1. hexagonal yttrium silver oxide (YAgO<sub>2</sub>) [P6<sub>3</sub>/mmc], for T = 600 K: r²SCAN cubic forces at classical thermal displacements percent of harmonic 27, four phonon percent of heat carrying phonons scattering 26, tunnelling percent of conductivity 3
2. orthorhombic strontium zinc oxide (SrZnO<sub>2</sub>) [Pnma]: r²SCAN band edge's slope at 300 K (valence edge at a fixed lattice) 0.27 meV/K, band edge's zero point shift (valence edge at a fixed lattice) 256 meV, band edge's shift at 300 K (valence edge at a fixed lattice) 298 meV
3. cubic potassium bismuth oxide (K<sub>3</sub>BiO<sub>3</sub>) [I-43m]: r²SCAN strongest infrared line 494 cm-1, strongest infrared line's intensity 1231 km/mol, total infrared intensity 2348 km/mol, highest polar longitudinal frequency 578 cm-1
4. AgIn3As2S2 [P-4m2]: r²SCAN+rVV10 rms displacement at 298 K (Ag, c) 0.197 Å, rms displacement at 298 K (Ag, perpendicular to c) 0.192 Å, rms displacement at 298 K (In, c) 0.120 Å, rms displacement at 298 K (In, perpendicular to c) 0.114 Å, rms displacement at 298 K (As, c) 0.109 Å, rms displacement at 298 K (As, perpendicular to c) 0.106 Å